Simulation summary

DFT-PBEsol run on FeSbO4 in C2 finished: volume = 21.6 Å³ per atom
DFT-r2SCAN run on intermetallic LiZrPdAl in F-43m finished: volume = 15.9 Å³ per atom
PBEsol+DMFT run on C12H14MnN4O14 in P-1, 0.5 GPa finished: largest lasting moment of a d shell in the paramagnet = 4.741 μB, largest instantaneous moment of a d shell = 4.768 μB
vdW-DF3-opt2 run on barium gold nitride Ba2AuN in Cmcm finished: volume = 27.0 Å³ per atom
DFT-PBEsol run on chromium aluminum boride Cr3Al2B2 in Cmmm, (001)-plane biaxial strain: -1% (remark: not the ground state) finished: density of states within about 0.2 eV of the Fermi level = 0.670 states/eV per atom, spin polarisation near the Fermi level = -12.37 %, largest spin moment on one atom = 2.049 μB, energy relative to the unstrained cell = 2.646 meV/atom, mean in-plane stress, positive in tension = -4.145 GPa
DFT-PBEsol run on ZnHgSSe in P63mc (remark: doubtful: the gap is so narrow that the bands may be inverted) finished: hole mass (harmonic mean over directions) = 0.090 m_e
DFT-PBEsol run on cadmium platinum silicide CdPtSi in Pnma finished: density of states within about 0.4 eV of the Fermi level = 0.320 states/eV per atom
MACE-MPA-0 (machine-learned potential) run on Yb4Sb2O in I4/mmm finished: volume = 24.9 Å³ per atom